r2SCAN+rVV10 run on HfO2 in the antipolar Pbca structure, dual-substituted on the cation sublattice with 9.38% Ga and 9.38% P, stress-free, one quasi-random Hf26Ga3P3O64 cell (remark: not checked against measurements) finished: ΔE vs. monoclinic (P2_1/c) = 159.0 meV per formula unit